Sr15HgCo8Nb8O48 (I-4) by r²SCAN+U -> modulus of elasticity in shear 109 GPa, Young's modulus 273 GPa
Er4PdHg (F-43m) by r²SCAN+rVV10 -> modulus of elasticity in shear 32 GPa, Young's modulus 83 GPa
Nb3W2Mo4 (I4/mmm) by r²SCAN -> modulus of elasticity in shear 100 GPa, Young's modulus 264 GPa
TiMoB (Cmcm) by r²SCAN+rVV10 -> modulus of elasticity in shear 136 GPa, Young's modulus 343 GPa
CaRhBi2 (P4/nmm) by DFT-LDA -> modulus of elasticity in shear 27 GPa, Young's modulus 70 GPa
In2AsP (P-4m2) by r²SCAN -> modulus of elasticity in shear 31 GPa, Young's modulus 81 GPa
As2Se (P-3m1) by r²SCAN+D4 -> modulus of elasticity in shear 23 GPa, Young's modulus 58 GPa
NiTa2O6 (P-1) by r²SCAN+U -> modulus of elasticity in shear 53 GPa, Young's modulus 133 GPa
SrTm2O4 (Pnma) by r²SCAN -> modulus of elasticity in shear 77 GPa, Young's modulus 195 GPa
K6BeO4 (P6_3mc) by r²SCAN+rVV10 -> modulus of elasticity in shear 25 GPa, Young's modulus 63 GPa
KZnAs (P63/mmc) by r²SCAN -> modulus of elasticity in shear 26 GPa, Young's modulus 64 GPa
Hf3GaC (Cmcm) by r²SCAN -> modulus of elasticity in shear 110 GPa, Young's modulus 267 GPa
LiY4Zn3 (I4/mmm) by r²SCAN -> modulus of elasticity in shear 29 GPa, Young's modulus 75 GPa
Sr4Cu2O7 (Cmmm) by r²SCAN -> modulus of elasticity in shear 32 GPa, Young's modulus 82 GPa
InCrO3 (Pnma) by r²SCAN+U+rVV10 -> modulus of elasticity in shear 101 GPa, Young's modulus 262 GPa
Ti2GaN (P63/mmc) by GGA-PBEsol -> modulus of elasticity in shear 119 GPa, Young's modulus 289 GPa
MgZrBi (P4/nmm) by GGA-PBEsol -> modulus of elasticity in shear 34 GPa, Young's modulus 87 GPa
Sc2CO (R-3m) by r²SCAN+rVV10 -> modulus of elasticity in shear 131 GPa, Young's modulus 315 GPa
Sc3Ni7Si4 (C2/m) by r²SCAN -> modulus of elasticity in shear 77 GPa, Young's modulus 200 GPa
Sc4Bi3Te (P6_3/mmc) by r²SCAN+rVV10 -> modulus of elasticity in shear 38 GPa, Young's modulus 97 GPa
HfTi3Sb2 (I4mm) by r²SCAN -> modulus of elasticity in shear 38 GPa, Young's modulus 102 GPa
L-SbOF (Pnma) by r²SCAN+rVV10 -> modulus of elasticity in shear 22 GPa, Young's modulus 54 GPa
Ta4Nb3 (R-3m) by r²SCAN -> modulus of elasticity in shear 53 GPa, Young's modulus 145 GPa
LaPdPb (P-62m) by r²SCAN -> modulus of elasticity in shear 35 GPa, Young's modulus 93 GPa
MgZn2(AsO4)2 (P2_1/c) by r²SCAN -> modulus of elasticity in shear 33 GPa, Young's modulus 86 GPa
Rh3InSnSe2 (R-3m) by r²SCAN+rVV10 -> modulus of elasticity in shear 58 GPa, Young's modulus 149 GPa
Zr2Ni3Ge4 (Cmce) by GGA-PBEsol -> modulus of elasticity in shear 80 GPa, Young's modulus 207 GPa
Sr3In2O6 (Pmc21) by r²SCAN -> modulus of elasticity in shear 51 GPa, Young's modulus 132 GPa
AgZnGaSe3 (C222_1) by r²SCAN -> modulus of elasticity in shear 22 GPa, Young's modulus 59 GPa
KCu3S2 (C2/m) by r²SCAN+rVV10 -> modulus of elasticity in shear 24 GPa, Young's modulus 63 GPa
CrMo31O48 (R3) by r²SCAN+U -> modulus of elasticity in shear 61 GPa, Young's modulus 165 GPa
Y16WMo15O48 (P-1) by r²SCAN+U -> modulus of elasticity in shear 71 GPa, Young's modulus 188 GPa